Computed values

Formula, Symmetry, Case, Functional, Magnetic moment [μB/atom]
Na2CoNiO4, P-3m1, -1.6% biaxial strain in the (0001) plane, DFT (PBEsol), 0.13